First-principles data

When the cadmium-cadmium pair (Cd(In)–Cd(In)) in zincblende InP (F-43m) (charge state -1, total spin 1/2, approximate point group C2v) is calculated with HSE06 (remark: probably depends on the cell's size), the spin population summed over all Cd atoms is 0.06 electrons, the spin population summed over all In atoms is 0.01 electrons and the spin population summed over all P atoms is 0.93 electrons. We ran PBE0-D4//rev-vdW-DF2 on solid Pr(diglyme)(hfac)3 (molecular crystal, sp. gr. P21/c, Z_prim = 4, one ordered configuration of the disordered crystal) (remark: the same calculation in rev-vdW-DF2 missed its lab check on differences between like compounds) and found that its electronic sublimation energy (no vibrational corrections) is 128.6 kJ mol⁻¹, its enthalpy of sublimation at 298 K, estimated as the static sublimation energy minus 2RT is 123.6 kJ mol⁻¹ and its ΔE_disp (D4 part of the static sublimation energy) is 140.0 kJ mol⁻¹. When a Ga atom (bonded to 5 O; to 4 O without the defect; 3.37 Å from the defect) at an O vacancy (charge +2; the missing O was bonded to 3 Ga; nearest metals Ga at 2.6 Å, Ga at 2.7 Å, Ga at 2.8 Å, Ga at 3.0 Å and Ga at 3.4 Å) in amorphous gallium zinc oxide with an atomic Ga:Zn ratio of 5:1 is calculated with r2SCAN (remark: such values missed their lab check; a learned potential made the glass), the quadrupole interaction constant C_Q of the ⁷¹Ga nucleus is -16.1 MHz and the electric-field-gradient (EFG) asymmetry η is 0.63. We ran TASK on oxygen vacancy with incorporated chlorine near the interface between amorphous HfO2 and the amorphous InGaZnO4 beneath it (within non-crystalline HfO2, 5.7 Å from interface no. 1) (remark: one site in one model; shallow levels aren't counted; the passivant doesn't stay bonded at the defect; includes a wider rearrangement of the stack; its depth differs with its charge) and found that its stable defect charge at E_F − E_V = 0, with E_V that of a-InGaZnO4 is 3 e and its defect charge state with the Fermi level at the conduction band edge of amorphous InGaZnO4 is 1 e. When an H atom (of a hydroxyl; nearest O at 0.976 and 1.94 Å; its O has Ga at 1.96 Å (which has 5 O), Zn at 2.00 Å (4 O)) at interstitial H (charge +1; as a hydroxyl; nearest metals Ga at 2.4 Å, Zn at 2.6 Å, Zn at 2.6 Å, Ga at 2.8 Å and Zn at 3.1 Å) in amorphous In-Ga-Zn-O (In:Ga:Zn = 1:3:6) is calculated with LAK on r2SCAN geometries (remark: such values missed their lab check, which had only other elements; a learned potential made the glass), the NQCC C_Q for ²H is 0.264 MHz and the electric-field-gradient (EFG) asymmetry η is 0.03. We ran binary-encounter-Bethe (BEB) theory on G0W0 levels//ωB97X-D3(BJ) on gaseous Al(dmae) (name: (2-dimethylaminoethoxo)aluminium) (remark: not checked against measurements) and found that its incident electron energy at maximum ionization cross section is 70 eV. We ran B3LYP-D4/C-PCM on the intermediate in the aqueous cleavage of the Si-H bond of Si(SiH3)(OH)2-H (a cluster model of silicon) by water (helped by NH3) (3 further explicit waters, etchant at 1 mol/L, associative path; at this point: adduct) and found that its silicon–hydrogen separation along the bond to the leaving group is 1.497 Å. We ran binary-encounter-Bethe (BEB) theory on Hartree-Fock orbitals with an ωB97M-V threshold on gaseous WCl5(NMe3) (name: pentachloro(trimethylamine)tungsten) (remark: not checked against measurements; its ionization threshold is unsure) and found that its peak value of the total electron ionisation cross-section Q_ion is 28.8 Å² and its incident electron energy at maximum ionization cross section is 74 eV. We ran harmonic transition-state theory on optB88-vdW//rev-vdW-DF2 on the elementary step AlH* → Al* + H* on the Al-terminated (10-11) surface of Ni2Al3 (remark: the same calculation in rev-vdW-DF2 missed its lab check on barriers) and found that its log10 k_f(200 °C) in s⁻¹ is 7.9, its log10 k_f(300 °C) in s⁻¹ is 8.8, its log10 k_f(400 °C) in s⁻¹ is 9.5 and its common logarithm of the rate constant of the back reaction in s⁻¹ per site, at 300 °C and unit coverages is 7.0. When Pca2₁ ZrO2 with Zn on 3.12% and Mo on 3.12% of the cation sites (unstressed, one Zr30ZnMoO64 SQS, uniform polarization inversion, SA-type oxygen displacement across the cation planes, Pbcm structure on the path) is calculated with PBEsol (remark: the same calculation in r2SCAN+rVV10 missed its lab check; real films switch at far lower fields), the forward-switching intrinsic E_c, from the steepest gradient of the energy–polarization path is 14.1 MV/cm and the ideal coercive field from the steepest point of the switching energy profile, backward is 13.9 MV/cm. When an O atom (bonded to 1 In and 2 Ga; 3.72 Å from the defect) at interstitial H (charge -1; as a hydroxyl; nearest metals Ga at 2.4 Å, Ga at 2.6 Å, Ga at 2.6 Å, In at 2.7 Å and In at 3.4 Å) in amorphous indium gallium oxide with an atomic In:Ga ratio of 1:1 is calculated with r2SCAN (remark: such values missed their lab check; a learned potential made the glass; metals trap two of the electrons, and in HSE06 such forms are almost never as stable as charge +1), the ¹⁷O quadrupole coupling constant (C_Q) is 5.27 MHz and the electric-field-gradient (EFG) asymmetry η is 0.07. When the etch step (*NH)(*O)SiF2 + HF(g) → (*NH)SiF3 + *OH (HF breaking the Si-O back bond, with a neighbouring group of the surface as the proton's relay; once the site has reacted with 1 HF) on a-Si2N2O (1.7 NH2 nm⁻², 3.4 OH nm⁻², 3.4 NH nm⁻²) (the Si atom with initial neighbours F 1.58 Å, F 1.60 Å, O 1.62 Å, N 1.68 Å, cleaving its 1.62 Å bond, 1.18 nm² slab cell) is calculated with rev-vdW-DF2//r2SCAN+rVV10 (remark: not checked against measurements; its edge-sharing tetrahedra may be unusually reactive; one patch of a glass that a learned potential made; one site of one small amorphous model; the surface is metastable, as it has a lower form), the energy of reaction (infinitely separated reactants to product) is -0.10 eV. When an O atom (neighbours Zn at 1.92 Å (which has 4 O), Zn at 1.96 Å (4 O), In at 2.05 Å (5 O), In at 2.40 Å (6 O)) in amorphous In-Zn oxide (In:Zn = 1:2) (defect-free, quenched sample 7, 1 eV broadening, energy scale calibrated to ZnO's measured peak) is calculated with r2SCAN with a full core hole (remark: not checked against measurements; a learned potential made the glass), the O K-edge XAS peak cross-section (1st of 3 peaks) is 0.94 Mb, the O K-edge XAS intensity at the top of peak 2 of 3 (as a cross section) is 0.80 Mb and the oxygen K-edge X-ray absorption cross section at peak 3 of 3 is 0.53 Mb. When the recoil ejection of AlF from the surface of rearranged amorphous Al2O3 with OH, then modified by replacing OH with F (5.4 per nm²) (outward normal recoil direction for the entire AlF unit, held by 2 Al-O and 2 Al-F bonds to the surface, Al 1.39 Å below the uppermost atom, 1.11 nm² slab at 0 K) is calculated with r2SCAN molecular dynamics (remark: not checked against measurements; a weaker kick sends it skimming sideways, and might free it in the end; a learned potential made the glass; the threshold for a recoil of one of its atoms alone could be quite different), the threshold kick energy for the Al to escape as AlF3 is 11.8 eV. We ran PBEsol on the band of the symmetric Si-C stretch of CH3 bonded to Si (one mode per cell) at the reacting site after the step O-H* + SiMe3(NMe2) → O-SiMe3* + HNMe2 on hydroxylated monoclinic ZrO2(001), with 7.5 bridging OH per nm² (1.1 nm² cell) (remark: the product may have lower forms) and found that its bond length averaged over the stretching bonds is 1.872 Å. When the reaction Al* + F* + C2H6(g) → Al(C2H5)* + HF(g) at a top Al atom (originally bonded to 3 N and 3 F) on AlN(0001), with three F for every four top Al atoms (1.33 nm² cell) is calculated with HSE06-D3(BJ)//r2SCAN+rVV10 (remark: not checked against measurements; the polar slab has an unscreened field), the reaction energy of ligand uptake is 1.47 eV.